Calculated properties

Ba₂Y(BO₃)₂Cl (space group P2₁/m)
functional: r2SCAN
one-dimensional r.m.s. amplitude of vibration of barium atoms at 0 K: 0.039 Å
one-dimensional r.m.s. amplitude of vibration of yttrium atoms at 0 K: 0.035 Å
one-dimensional r.m.s. amplitude of vibration of boron atoms at 0 K: 0.053 Å
one-dimensional r.m.s. amplitude of vibration of oxygen atoms at 0 K: 0.062 Å
one-dimensional r.m.s. amplitude of vibration of chlorine atoms at 0 K: 0.066 Å